DFT results

r2SCAN ΔSCF on r2SCAN+rVV10 geometries gives a surface Ge atom (bonded to 2 Ge and Si, and to C of the adsorbate; 0.4 Å below the adsorbate-free surface's top heavy atom) beside reacted InMe3 (split into CH3In (on Ge and Si), CH3 (on Ge) and CH3 (on Si)) on p(2×2) asymmetric-dimer phase of clean Si0.5Ge0.5(100) (adsorbed at a surface density of 0.82 × 10¹⁴ per cm²) (remark: its lab check passed, but had no case like this; one random arrangement of the alloy; a 3p hole stands in for the 3d one; other products may be lower) a Ge 3d5/2 binding energy (referenced to the vacuum level of the adsorbate-free surface, calibrated to one measured line) of 34.14 eV, a Ge 3d5/2 BE shift from the substrate signal of 0.22 eV, an initial-state contribution to the substrate-referenced germanium 3d5/2 binding-energy shift of 0.11 eV and a screening component of the substrate-referenced germanium 3d5/2 binding-energy shift of 0.11 eV.
r2SCAN on HSE06 geometries predicts that the point defect Ni_{Al} in AlN (charge state +1, S = 1, approximately C_3v symmetry) (remark: may be spin-contaminated) has a total net spin on aluminum atoms of 0.07 electrons, a total net spin on nitrogen atoms of 0.54 electrons and a total net spin on nickel atoms of 1.40 electrons.